First-principles data

Formula; Space group; Case; Theory; Remark; O 1s XPS chemical shift vs. the mean of all oxygen sites in the defect-free crystal [eV]
InGaZnO4; P2/m; Si–O defect pair (Si_Ga–O_i), Ga and Zn ordered in rows, charge -1, on the O site with 2 Ga at 1.89 to 1.90 Å and 2 Zn at 1.99 to 2.34 Å, atom: O with 1 Si at 1.70 Å, 1 Ga at 1.84 Å and 1 Zn at 2.03 Å, part of the defect; PBEsol ΔSCF on r²SCAN geometries; such values missed their lab check; -1.06